DFT results

When Mo(NtBu)2(NMe2)2 adsorbed on Mo(110), with half a layer of O in threefold hollows (2×1) (molecular adsorption, coverage 0.55 nm⁻²) is calculated with rev-vdW-DF2 (remark: not checked against measurements), the adsorption energy (negative if bound) is -2.05 eV.
When tricarbonyl(2,3-dimethylbutadiene)ruthenium adsorbed on Si(100)-(2×1), with one Cl on each dimer atom (molecular adsorption, coverage 0.85 nm⁻²) is calculated with RPBE-D3//r²SCAN+rVV10 (remark: not checked against measurements), the adsorption energy (negative if bound) is -0.47 eV.
When Hf(MeCp)2Me(OMe) adsorbed on dried amorphous SiO2, with strained, exposed Si and 1.4 free OH per nm² (molecular adsorption, coverage 0.69 nm⁻²) is calculated with RPBE-D3//r²SCAN+rVV10 (remark: the same calculation in r2SCAN+rVV10 missed its lab check; one small patch, and a learned potential made the glass; the surface is metastable, as it has a lower form), the adsorption energy (negative if bound) is -1.62 eV.
We ran rev-vdW-DF2//r²SCAN+rVV10 on adsorbed WCl₆ on amorphous HfO₂ at an OH coverage of 6.7 groups per nm² (molecular adsorption, coverage 0.84 nm⁻²) (remark: not checked against measurements; one small patch, and a learned potential made the glass; at best metastable, as a reacted form is lower in r2SCAN+rVV10; a bond of the surface opens) and found that its adsorption energy (negative if bound) is -1.03 eV.
We ran HSE06-D3//r²SCAN+rVV10 on ZrCp(NMe2)3 adsorbed on bare α-Al2O3(0001) (molecular adsorption, coverage 0.73 nm⁻²) (remark: not checked against measurements; partly dissociated, with a bond stretched by over 18%; at best metastable, as a reacted form is lower in r2SCAN+rVV10) and found that its adsorption energy (negative if bound) is -4.59 eV.
When SiHMe3 adsorbed on bare Ru(0001) (molecular adsorption, coverage 0.99 nm⁻²) is calculated with rev-vdW-DF2 (remark: the same calculation in r2SCAN+rVV10 missed its lab check; at best metastable, as a reacted form is lower in r2SCAN+rVV10), the adsorption energy (negative if bound) is -0.42 eV.
When atomic Cl adsorbed on TiN(111), with a full layer of O in the places of the next N, and H on one O in three (1.08 adsorbates per nm²) is calculated with r²SCAN+rVV10 (remark: not checked against measurements; an idealized termination; a bond of the surface opens), the adsorption energy (negative if bound) is -2.82 eV and the adsorption energy (against half a free Cl2 molecule) is -1.52 eV.